Calculated properties

According to r2SCAN+rVV10, Rb(O2)4F6 (P-1, triclinic) has an effective electron mass along a direction 3° from [010] of 2.0 m_0, an electron m* at 19° relative to the c axis of 17 m_0 and an electron eff. mass (18° off the (100) normal) of 46 m_0.
According to r²SCAN, LaAgOSe (P4/nmm) has an E_f of -2.22 eV/atom.